DFT results

## HfCo2In [Fm-3m]
SevenNet-l3i5 (machine-learned potential) results
remark: without LO-TO splitting
top zone-centre optical mode: 185 cm^-1

## BaBi2O4 [C2/m], +2.4% biaxial strain in (100), no Poisson relaxation
PET-OMAD-S+D3(BJ) (machine-learned potential) results
remark: without LO-TO splitting
top zone-centre optical mode: 632 cm^-1

## MgTlAsCl6 [P312]
rVV10+SOC results
remark: without LO-TO splitting
top zone-centre optical mode: 288 cm^-1

## beta-Y2Si2O7 [C2/m], +2% biaxial strain in the (001) plane, other dimensions held
GGA-PBEsol results
remark: without LO-TO splitting
top zone-centre optical mode: 1017 cm^-1

## CuNb2S5O [P1], uniaxial strain ∥ [010]: +4.5%
r2SCAN meta-GGA results
remark: without LO-TO splitting
top zone-centre optical mode: 669 cm^-1

## SrZn2F6 [C2/m]
r2SCAN meta-GGA results
remark: without LO-TO splitting
top zone-centre optical mode: 468 cm^-1

## ScCu2GaO4 [P-3m1]
GGA-PBEsol results
remark: without LO-TO splitting
top zone-centre optical mode: 743 cm^-1

## SrLa2Hg3 [P4/mmm], applied [100]–[001] shear of +3%
GGA-PBEsol results
remark: without LO-TO splitting
top zone-centre optical mode: 108 cm^-1